DFT results

NaLi₈NSe₃ in Pm-3m / DFT (r2SCAN) / formation energy from the elements: -1.10 eV/atom
Mg4Pd5Au4 in I4/m / DFT (r2SCAN) / average atomic basin volume of magnesium from Bader analysis: 5.5 Å^3 / average atomic basin volume of palladium from Bader analysis: 19.7 Å^3 / average atomic basin volume of gold from Bader analysis: 22.4 Å^3
C₁₄H₁₂CuN₂O₈S₂ in P-1 / r²SCAN+rVV10 / elastic stiffness C44: 8.2 GPa / elastic stiffness C55: 13.5 GPa / elastic stiffness C66: 13.7 GPa / elastic stiffness C14: -2.8 GPa / elastic stiffness C15: -6.2 GPa / elastic stiffness C16: 3.7 GPa
VCoB in P-62m / DFT (r2SCAN) (remark: metallic, and in good metals electrons carry most of the heat) / B/G: 1.46 / longitudinal acoustic velocity: 8.65 km/s / transverse wave speed cT: 5.18 km/s / mean sound velocity vm: 5.73 km/s / Debye temperature θD: 807 K / glass limit of κ_lat: 2.4 W/m·K